compound	symmetry	case	functional	remark	highest-frequency Γ mode without LO–TO splitting [cm⁻¹]	experiment
CS₁₄	R3̄m, No. 166	-	rVV10	without LO-TO splitting	1484	-
Na2AcLaSe4	P2/m	on the lattice of Na2AcYSe4	PBEsol	without LO-TO splitting	183	-
TeSe2	C2	-	rVV10	doubtful: it relaxed to a cell whose proportions differ from the given one's by over 8%; without LO-TO splitting	166	-
Ba₂TaO₄	I4/mmm, No. 139	under 6 GPa pressure	r2SCAN	without LO-TO splitting	595	-
4H-germanium	P6₃/mmc, No. 194	(112̄0) in-plane biaxial strain of +3.6%	r2SCAN	without LO-TO splitting	282	unstrained Ge (diamond, Fd-3m): highest zone-centre phonon 300.7 cm⁻¹ (single crystal, 298 K, Raman scattering)
Ta₂Se	P4/nmm, No. 129	uniaxial [110] strain of -1.6%	rVV10	without LO-TO splitting	201	-
RhPt2Zn	Cmmm	-	HSE06	without LO-TO splitting	233	-
iron monoaluminide (FeAl)	Imma, No. 74	(001) in-plane biaxial strain of +3%, no out-of-plane cell relaxation	r2SCAN	without LO-TO splitting	356	-
Na2AgRhCl6	R3	-	HSE06	without LO-TO splitting	317	-
Na₂InGaSe₄	I4̄, No. 82	under 1.5 GPa pressure	PBE0-1/3	without LO-TO splitting	268	-
Ti₂ZrS₄Se₂	P3m1, No. 156	(0001) in-plane biaxial strain of -0.5%	rVV10	without LO-TO splitting	342	-
MgY₂ScC	P4/mmm, No. 123	-	PET-MAD-S 1.6 (machine-learned potential)	without LO-TO splitting	412	-
CdTa₃B₈	P6/mmm, No. 191	-	PET-OMat-S (machine-learned potential)	without LO-TO splitting	834	-
Ba2LuPO6	Fm-3m	-	MACE-MPA-0 (machine-learned potential)	without LO-TO splitting	636	-
PtAu₂	C2/m, No. 12	under uniaxial strain of +2.4% in the [100] direction, other dimensions fixed	EAM (force field)	without LO-TO splitting	124	-
ThSi2-type yttrium disilicide	I4₁/amd, No. 141	uniaxial [100] strain of -1.5%	r2SCAN	without LO-TO splitting	428	-